Computed values

Q: What does PBE0@PBE give for the (110) surface of zinc-blende SnC [F-43m] (7.1 Å film, hydrogen-capped)?
A: The E_vac − E_VBM is 5.37 eV.

Q: What does vdW-DF-cx give for a freestanding sheet of MoSSe [#164] (2-layer)?
A: The E_vac − E_VBM is 4.68 eV.